According to PET-OMat-S (machine-learned potential), BiFeMnO6Sb in R3, No. 146 (remark: doubtful: the cell and its end members may not have kept one structure) has a formation energy referenced to the R3 phases of Bi2MnFeO6 and Sb2MnFeO6 of 3.244 meV per atom.